a Ga vacancy with added H near the interface of Al2SiO5 on GaN(0001), 3.5 Å into the GaN from interface 1, the Ga face, (0001), of GaN against Al2SiO5
functional: HSE06
remark: one site in one model; a metastable level; the defect moves or rebonds away from this site; includes a wider rearrangement of the stack; a broken-symmetry spin state; this method missed its lab check
thermodynamic charge transition level ε(+2/+1) referenced to the GaN valence band maximum: 2.93 eV

a Ga vacancy near the interface of SiO2 on the polar faces of GaN, 3.3 Å into the GaN from interface 1, the Ga face, (0001), of GaN against SiO2
functional: TASK
remark: one site in one model; one charge is only metastable; a broken-symmetry spin state; the same calculation in HSE06 missed its lab check
thermodynamic charge transition level ε(+1/0) referenced to the GaN valence band maximum: -0.09 eV